Computed values

Calculations on α-BeCl2 (Ibam) with LDA yield a calculated bandgap of 6.00 eV. Calculations on trigonal Al<sub>3</sub>AsPSb (P3m1) with B3PW91 yield a calculated bandgap of 1.49 eV. With PBE, we obtain for orthorhombic AuCuPd<sub>4</sub>Sn<sub>2</sub> (Amm2) a calculated bandgap of 0.00 eV. With GW (G₀W₀@PBEsol), we obtain for Mg2SnGeO6 (R3) a calculated bandgap of 4.02 eV. With HSE06, we obtain for spinel In<sub>2</sub>MnO<sub>4</sub> a calculated bandgap of 2.15 eV. Calculations on monoclinic V<sub>2</sub>O<sub>5</sub> (vanadium pentoxide) (Cm) (at the lattice parameters of Ta<sub>2</sub>O<sub>5</sub>) with r²SCAN yield a calculated bandgap of 1.68 eV. In experiments on unstrained V2O5 (Pmmn), the band gap is 2.34 eV. Calculations on MoSTe (R3m) with HSEsol yield a calculated bandgap of 0.75 eV. With r²SCAN, we obtain for trigonal Cd<sub>2</sub>ClP (P3m1) a calculated bandgap of 0.00 eV.